DFT results

* 4H-SiC (space group P63mc), Be on Si's site next to Mg on Si's site, 4H polytype, charge -1, spin 1/2, on the hexagonal site of Si and the hexagonal site of Si, about C1 symmetry, nucleus: C with 3 Si at 1.85 to 1.87 Å and 1 Mg at 2.17 Å, with the most spin: r2SCAN on HSE06 geometries (remark: may be spin-contaminated; in a test radical the isotropic part was over 25% off the all-electron value) carbon-13 contact hyperfine coupling 75.0 MHz, b(¹³C) (where A∥ = a + 2b) 47.3 MHz
* cubic diamond (carbon), substitutional selenium impurity, charge -1, spin 1/2, about Cs symmetry, nucleus: C with 4 C at 1.53 to 1.57 Å, 3.07 Å from the atom with the most spin, mean of 2 alike: PBEsol on HSE06 geometries (remark: this charge is never the stable one; probably depends on the cell's size) carbon-13 contact hyperfine coupling 31.1 MHz, b(¹³C) (where A∥ = a + 2b) 0.76 MHz, ∫(ρ↑ − ρ↓) dV over the atom's Voronoi cell 0.010 electrons